Simulation summary

1. bare Cu(111) versus β-Si3N4(0001) with 6.0 OH and 6.0 NH per nm², initial uptake of HfCl4 after the inhibitor 3-hexyne (100 Pa; a full layer wherever it stays), precursor at 10 Pa: transition-state theory on optB88-vdW//r2SCAN+rVV10 (no better than guessing on published processes) (remark: r2SCAN+rVV10 missed its lab check on sticking probabilities; first steps on ideal surfaces, not a film's selectivity; the limits are for a further step that takes 1 s or no time; the slab has a lower form; this approach missed its lab check on selectivity; uptake on Cu(111) is rough; uptake on hydroxylated Si3N4 may be too low) lower limit of log10 of the uptake rate on Cu(111) over that on hydroxylated Si3N4 (150 °C) -8.1, lower limit of log10 of the uptake rate on Cu(111) over that on hydroxylated Si3N4 (250 °C) -9.6, lower limit of log10 of the uptake rate on Cu(111) over that on hydroxylated Si3N4 (350 °C) -4.6, upper limit of log10 of the uptake rate on Cu(111) over that on hydroxylated Si3N4 (150 °C) 6.5, upper limit of log10 of the uptake rate on Cu(111) over that on hydroxylated Si3N4 (250 °C) 6.2, upper limit of log10 of the uptake rate on Cu(111) over that on hydroxylated Si3N4 (350 °C) 6.0